Within PBE+D3(BJ), a sheet of Ga2TeSe (P3m1) (1 layer) (remark: doubtful) is found to have a VBM depth below vacuum of 5.4 eV. Within DFT (LDA), the (112̄0) WC-type NbN surface (P6̄m2, no. 187) (slab thickness = 5.8 Å) is found to have a surface energy σ of 3.4 J m⁻². A (010) slab of WHfO₄ (~10 Å slab cut parallel to {110} of the tetragonal parent structure, with S occupying the outermost O sites) was studied in DFT (r2SCAN), where its average DOS within approximately ±0.2 eV of the Fermi level equals 0.561 states/eV per atom. Within DFT-PBEsol, a neutral Cu-on-Sn antisite defect (Cu_Sn) in SnAlCu₂ (P6̄m2, no. 187) (cell size N_atoms = 32) is found to have an average outward displacement of the defect's nearest neighbors of -0.091 Å and a largest atomic shift in the host crystal of 0.091 Å.